At the the study of adsorption in HSE06+D4 (starting from r2SCAN's structures) level, the (100) facet of AgFeS$_2$ in Pna2$_1$ (slab: large) shows a NH$_3$ adsorption energy (HSE06+D4) of -1.51 eV.